Calculated properties

| crystal | space group | case | functional | minimum optical phonon frequency ω_min at the Γ point (imaginary modes negative) [1/cm] |
|---|---|---|---|---|
| Zn3SSe2 | I-4m2 | -3% uniaxial strain along [001] | MACE-MPA-0 (machine-learned potential) | 65.45 |